Computed values

| Crystal | Space group | Theory | Result |
|---|---|---|---|
| Er5Ge3C | P6_3/mcm | r²SCAN | mean Bader basin volume (Er) 16.5 Å³; mean Bader basin volume (Ge) 31.5 Å³; mean Bader basin volume (C) 16.8 Å³ |
| DyGa3 | P63/mmc | r²SCAN | mean Bader basin volume (Dy) 16.9 Å³; mean Bader basin volume (Ga) 19.5 Å³ |
| In-Sn compound In4Sn3 | R-3m | r²SCAN | mean Bader basin volume (In) 27.5 Å³; mean Bader basin volume (Sn) 30.1 Å³ |
| C32H30Fe2N4O2 | P-1 | r2SCAN+rVV10 | mean Bader basin volume (N) 12.4 Å³; mean Bader basin volume (H) 6.5 Å³; mean Bader basin volume (Fe) 10.3 Å³; mean Bader basin volume (C) 9.7 Å³; mean Bader basin volume (O) 16.6 Å³ |
| Ba2Rh12Si7 (barium rhodium silicide) | P-6 | r²SCAN | mean Bader basin volume (Ba) 21.0 Å³; mean Bader basin volume (Rh) 17.2 Å³; mean Bader basin volume (Si) 11.2 Å³ |
| Ti3NbFe8 | R3m | r²SCAN | mean Bader basin volume (Ti) 10.8 Å³; mean Bader basin volume (Nb) 15.5 Å³; mean Bader basin volume (Fe) 14.0 Å³ |
| Cs3SnS3 (cesium tin sulfide) | C2/c | r2SCAN+rVV10 | mean Bader basin volume (Cs) 38.1 Å³; mean Bader basin volume (Sn) 21.5 Å³; mean Bader basin volume (S) 37.4 Å³ |
| ErPd2Ge (erbium palladium germanide) | Pnma | r²SCAN | mean Bader basin volume (Er) 15.5 Å³; mean Bader basin volume (Pd) 19.9 Å³; mean Bader basin volume (Ge) 16.1 Å³ |